{"formula": "Ti6CoRu7Al2", "sg": "C2", "xc": "r²SCAN", "ΔE_f [eV per atom]": -0.83}
{"formula": "tetragonal tungsten boride (W3B2)", "sg": "P4/mbm", "xc": "r²SCAN+SOC", "remark": "doubtful: it includes the strain energy of another functional's geometry", "ΔE_f [eV per atom]": -0.26}
{"formula": "triclinic niobium silver fluoride (Nb2AgF12)", "sg": "P-1", "xc": "rev-vdW-DF2", "ΔE_f [eV per atom]": -2.78}
{"formula": "Ba4Ni4SiGe7", "sg": "Cm", "xc": "PBEsol", "ΔE_f [eV per atom]": -0.49}
{"formula": "tetragonal BaAg3In4 intermetallic", "sg": "P4/mmm", "xc": "PBEsol+D3(BJ)", "remark": "doubtful: it includes the strain energy of another functional's geometry", "ΔE_f [eV per atom]": -0.17}
{"formula": "Ga4TeS3", "sg": "Cm", "case": "sheet, 1 layer", "xc": "rVV10", "ΔE_f [eV per atom]": -0.55}
{"formula": "orthorhombic lanthanum copper oxide (LaCuO3)", "sg": "Pbcm", "xc": "SevenNet-l3i5 (machine-learned potential)", "ΔE_f [eV per atom]": -2.04}
{"formula": "tetragonal barium zinc titanium selenide (BaZnTiSe4)", "sg": "P4/nbm", "xc": "r²SCAN+D3(BJ)", "ΔE_f [eV per atom]": -1.46}